First-principles data

TM gives MgPtSi (magnesium platinum silicide) [Pnma, orthorhombic] a mean atomic volume of 15.7 A^3/atom.